formula & symmetry & functional & computed energy band gap [eV] \\
\hline
HfWCSi & R3m & TPSS & 0.0 \\